[r2SCAN+rVV10] normal-density SiO2 continuous random network generated by bond switching, one H2O molecule, at one cell's bottleneck, in a ring of 8 Si and 8 O atoms, centred 2.4 Å from the nearest atom of the undisturbed glass, closest contact H to O 1.85 Å, at the transition state (remark: the glass is a bond-switching model): total Bader charge of the molecule = -0.02 e, longest intramolecular bond length = 0.969 Å, largest atomic displacement u_max (glass atoms only) = 0.28 Å, strain energy stored in the glass = 0.22 eV
[r2SCAN+rVV10] methyl-terminated OSG (SiCOH) with Me/Si ≈ 0.67 (Si27C18O45H54 cell), one HCl molecule, at one cell's bottleneck, centred 1.64 Å from the nearest atom of the undisturbed glass, closest contact H to O 1.78 Å, at the transition state (remark: the glass is a bond-switching model; what the saddle joins is unconfirmed; one of the path's saddles is unconfirmed, so the barrier may be too low; a lower path may be missing; the top is approximate, as no saddle converged): total Bader charge of the molecule = -0.02 e, molecular bond length = 1.307 Å, largest atomic displacement u_max (glass atoms only) = 1.52 Å, strain energy stored in the glass = 0.40 eV
[r2SCAN+rVV10] hydrogenated amorphous carbon (a-C:H, 36 at.% H, C96H54 cell), one H2O molecule, at one cell's lowest site, centred 2.38 Å from the nearest atom of the undisturbed glass, closest contact H to H 2.19 Å, at rest (remark: the glass is a bond-switching model; for the intact gas, which may also react with the glass): total Bader charge of the molecule = -0.04 e, longest intramolecular bond length = 0.976 Å, largest atomic displacement u_max (glass atoms only) = 0.08 Å, strain energy stored in the glass = 0.01 eV
[r2SCAN+rVV10] BPSG dielectric containing three boron and two phosphorus atoms per 14 silicon atoms (represented by Si28B6P4O75), one CO molecule, at one cell's bottleneck, in a ring of 5 Si, 1 B, 1 P and 7 O atoms, centred 2.03 Å from the nearest atom of the undisturbed glass, closest contact C to O 2.41 Å, at the transition state (remark: the glass is a bond-switching model): total Bader charge of the molecule = -0.03 e, molecular bond length = 1.143 Å, largest atomic displacement u_max (glass atoms only) = 0.49 Å, strain energy stored in the glass = 0.32 eV